Within r2SCAN ΔSCF on HSE06 geometries, a C atom (bonded to 4 Si at 1.83 to 1.91 Å; 1.9 Å from the defect's centre; 2.3 Å into the 4H-SiC from the interface) at a Si dangling bond (backed by three C) (charge -1; 0.6 Å into the 4H-SiC from the interface) in a stack of SiO2 on 4H-SiC(11-20) (remark: atoms' shifts narrowly missed their lab check; one small model of the interface) is found to have a C 1s binding energy shift with respect to the average in the interior of defect-free 4H-SiC of -1.19 eV. Within scalar-relativistic Hartree-Fock, the Te + Bi system (two neutral atoms in free space) (lowest electronic state found, relative to the separated-atom limit) (remark: not checked against measurements) is found to have an interaction energy at a separation of 0.4 Å of 9224.7 eV, an interaction energy at a separation of 0.45 Å of 6503.0 eV, an interaction energy at a separation of 0.5 Å of 4747.6 eV, an interaction energy at a separation of 0.6 Å of 2691.3 eV, an interaction energy at a separation of 0.7 Å of 1580.3 eV and an interaction energy at a separation of 0.8 Å of 972.0 eV. the SiH$_2$OCH(CH$_2$N(CH$_3$)$_2$)(CH$_3$) fragment on Ni–Si-terminated NiSi (111) was studied in optB88-vdW//rev-vdW-DF2 (remark: the same calculation in rev-vdW-DF2 missed its lab check), where its formation energy with respect to gaseous CH$_4$, NH$_3$, H$_2$O, SiH$_4$ and H$_2$ equals 2.07 eV. Within HSE06 + Boltzmann transport with a constant mean free path, Ca$_3$Au$_4$ (R$\bar{3}$, rhombohedral) (structure optimized with r2SCAN) (remark: the same calculation in r2SCAN missed its lab check) is found to have a 295 K Hall concentration (unsigned, from the mean Hall coefficient) of 3.40 ×10²² cm⁻³ and a μ$_H$(295 K) per nm of mean free path of 0.788 cm² V⁻¹ s⁻¹. the Al-rich (1 0 0) antiphase boundary with displacement vector 1/2[1 $\bar{1}$ 1] in CsCl-type RhAl was studied in r2SCAN meta-GGA, where its excess volume per area (against the perfect crystal with as many atoms) equals 0.05 Å, its nearest-neighbor Al-Al distance (shortest) equals 2.72 Å, its minimum Al-Rh distance equals 2.50 Å and its nearest-neighbor Rh-Rh distance (shortest) equals 2.98 Å. Within ωB97M-V//ωB97X-D3(BJ), the reaction SbF$_2$Cl(g) + e⁻ → SbF$_2$(g) + Cl⁻(g) (remark: not checked against measurements) is found to have a thermodynamic threshold energy at 0 K of 0.01 eV. Within ωB97M-V/SMD//B3LYP-D4 with 12 explicit outer waters and a learned potential's vibrations, the aqueous conversion of [Cu(C2H4NO2)(H2O)] (T-shaped, singlet, ligand bound by 1 amine N and 1 carboxyl O) to [Cu(C2H4NO2)(H2O)3] (tetrahedral, singlet, ligand bound by 1 amine N) (balanced by liquid water; ligand, in any protonation state: glycinate) (remark: not checked against measurements; unsure by about 10 kJ/mol) is found to have a standard-state Gibbs free energy change (25 °C) of 19.0 kJ/mol. Within HSE06 on r2SCAN+rVV10 geometries, a vacancy on the O sublattice at the 180° ferroelectric domain wall on (010) in polar orthorhombic (Pca2₁) HfO$_2$ (wall without tetragonal-mode reversal or polar-layer shift, one q = +2 defect per 53 Å² of wall, located at (0.25, 0.25, 0.25) in the non-polar parent cell, 4-fold O site) (remark: not checked against measurements; the wall slides freely from some places; uncorrected for its images' field, which can attract the wall) is found to have a defect–domain-wall binding energy (positive = attractive) of 0.731 eV.